{"formula": "triclinic CuHgF5", "sg": "P-1", "case": "indium dopant on a mercury site, 1 in 4", "xc": "GGA-PBEsol", "net μ_spin per cell [μB]": 0.999, "largest local spin magnetic moment μ_spin [μB]": 0.922}
{"formula": "triclinic MgGa5AlN2P5", "sg": "P1", "case": "close pair", "xc": "r²SCAN", "remark": "doubtful", "energy of the pair relative to the two isolated defects [eV]": 0.052}
{"formula": "YIr2GaSi", "sg": "P4/nmm", "case": "(100) surface, 10.2 Å film", "xc": "r²SCAN+SOC", "surface formation energy [J/m2]": 1.80}
{"formula": "Au2AgZn", "case": "(110)-cut slab, about 10 Å thick, with In for the outermost Ag", "xc": "HSE", "workfunction [eV]": 4.53}
{"formula": "Mg2ZnO3", "sg": "P42/mmc", "case": "In substituting for Zn, 1 in 4", "xc": "HSE", "remark": "doubtful: the moment doesn't fit the electron count, so bands are partly filled on this k-mesh", "calculated max. energy gap near E_F [eV]": 2.882, "calculated E_LUMO − E_HOMO [eV]": 0.000, "net μ_spin per cell [μB]": 0.750, "largest local spin magnetic moment μ_spin [μB]": 0.117}
{"formula": "rhombohedral BaPd2Al", "sg": "R-3m", "case": "neutral palladium-on-aluminum antisite, 52-atom cell", "xc": "r²SCAN", "near-Fermi-level density of states (DOS, window half-width ≈ 0.4 eV) [states/eV per atom]": 0.427}
{"formula": "tetragonal Zr5FeZn4", "sg": "P4/mmm", "xc": "GGA-PBEsol", "compression modulus [GPa]": 124}
{"formula": "monoclinic Rb5H3Cl2(0 1 0)", "sg": "C2/m", "case": "8.7 Å film", "xc": "vdW-DF-cx", "remark": "doubtful: the cells may differ in a second way, such as a distortion that only some of them made, so their differences needn't come from the stated change", "ionization energy [eV]": 3.24}
{"formula": "monoclinic Zr4Mo4Si3Ge", "sg": "Pm", "xc": "MACE-MPA-0 (machine-learned potential)", "volume [Å3/atom]": 17.1}
{"formula": "MnAsS4", "case": "neutral As-on-S antisite (next to 1 As and 2 Mn) in a sheet, 36-atom cell", "xc": "HSE", "near-Fermi-level density of states (DOS, window half-width ≈ 0.4 eV) [states/eV per atom]": 0.156, "electron spin polarization in an energy window around E_F [%]": -18.42, "net μ_spin per cell [μB]": 13.81, "largest local spin magnetic moment μ_spin [μB]": 3.340}
{"formula": "tetragonal ScHfZn2(1 1 0)", "sg": "P4/mmm", "case": "9.2 Å film", "xc": "MS1", "workfunction [eV]": 3.84}
{"formula": "Ba2ZnSn", "sg": "P21/m", "case": "Al substituting for Sn, 1 in 8", "xc": "vdW-DF-cx", "calculated E_LUMO − E_HOMO [eV]": 0.000}
{"formula": "NbV2C2", "sg": "R-3m", "case": "(11-20) surface, 9.0 Å film", "xc": "DFT-LDA", "remark": "doubtful: it includes the strain energy of another functional's geometry", "surface formation energy [J/m2]": 3.72}
{"formula": "rhombohedral InBP2(11-20)", "sg": "R3m", "case": "7.3 Å film", "xc": "GGA-PBEsol", "calculated band gap [eV]": 0.77}
{"formula": "orthorhombic Bi2SSe2(1 0 0)", "sg": "Pnma", "case": "11.5 Å film", "xc": "r²SCAN", "electron affinity [eV]": 4.26}
{"formula": "rhombohedral AuSn3Te4", "sg": "R3m", "case": "neutral tellurium-on-gold antisite, 32-atom cell, from the pure elements", "xc": "vdW-DF3-opt1", "remark": "doubtful: it includes the strain energy of another functional's geometry", "E_f [eV]": 0.36}